DFT results

crystal  system  method  nearest-neighbor Mn–O distance (3 O atoms) [Å]  Mn–O stretching force constant for the 3 nearest O neighbors [eV/Å²]  interatomic distance r between Mn and its 4th–6th closest O atoms [Å]  bond-stretching force constant k between Mn and its 4th through 6th closest O atoms [eV/Å²]
corundum (Al2O3)  Mn at the Al position, defect charge -1, spin magnetic moment 5 μB  r²SCAN  1.98  8.9  2.21  2.3